DFT results

MgO (Fm-3m), N on O's site next to interstitial H, charge +1, spin 1/2, about Cs symmetry, nucleus: Mg with 1 H at 1.94 Å, 5 O at 1.96 to 2.14 Å and 1 N at 2.29 Å, 2.29 Å from the atom with the most spin, mean of 2 alike by HSE06 hybrid DFT (remark: the isotropic part lacks core polarization) -> ²⁵Mg Fermi contact term a$_{iso}$ 2.65 MHz, anisotropic ²⁵Mg hyperfine coupling constant b (A∥ = a + 2b) -0.63 MHz